Computed values

* ScSr₂TlO₅ in Ima2, no. 46: r²SCAN electron density-of-states effective mass 0.57 mₑ, effective density of states for electrons at T = 300 K 1.1e+19 cm^-3, splitting between the lowest and second-lowest conduction bands 1.73 eV, mh 1.3 mₑ, mdh* 3.0 mₑ, effective valence band density of states (300 K) 1.3e+20 cm^-3
* Be₈Na₅RbO₁₁ in P1̄, no. 2: r²SCAN electron density-of-states effective mass 0.57 mₑ, effective density of states for electrons at T = 300 K 1.1e+19 cm^-3, splitting between the lowest and second-lowest conduction bands 1.56 eV, mh 13 mₑ, mdh* 16 mₑ, effective valence band density of states (300 K) 1.5e+21 cm^-3
* RbHoSe4 in P4/nbm: r2SCAN+rVV10 electron density-of-states effective mass 2.1 mₑ, effective density of states for electrons at T = 300 K 7.6e+19 cm^-3, splitting between the lowest and second-lowest conduction bands 0.31 eV, mh 0.45 mₑ, mdh* 1.1 mₑ, effective valence band density of states (300 K) 2.8e+19 cm^-3
* MnTl₂SiS₄ in C2/c, no. 15: r2SCAN+rVV10 electron density-of-states effective mass 3.0 mₑ, effective density of states for electrons at T = 300 K 1.3e+20 cm^-3, ΔE to next CB (same spin) 0.00 eV, mh 4.0 mₑ, mdh* 6.0 mₑ, effective valence band density of states (300 K) 3.7e+20 cm^-3